* monoclinic cesium potassium lithium antimonide CsKLiSb (space group P21/m): DFT-r2SCAN Debye temperature ΘD from the average sound velocity 145.3 K
* rhombohedral YScCO (space group R-3m): DFT-r2SCAN Debye temperature ΘD from the average sound velocity 549.9 K
* La4RuAg3 (space group Pmm2): DFT-r2SCAN Debye temperature ΘD from the average sound velocity 151.0 K
* trigonal SrMnTeO6 (space group P312): DFT-HSE06 Debye temperature ΘD from the average sound velocity 461.7 K
* rhombohedral Mg5PbSSe5 (space group R3): DFT-PBEsol Debye temperature ΘD from the average sound velocity 190.2 K
* orthorhombic Pt-Cu-Ga compound Pt3Cu3Ga2 (space group Pmmm): DFT-HSE06 Debye temperature ΘD from the average sound velocity 312.7 K
* monoclinic Sc2Ge2O7 (space group C2/m), at p = 9 GPa: DFT-r2SCAN Debye temperature ΘD from the average sound velocity 536.4 K
* tetragonal Cr-Ir compound CrIr (space group P4/mmm): DFT-PBEsol Debye temperature ΘD from the average sound velocity 496.0 K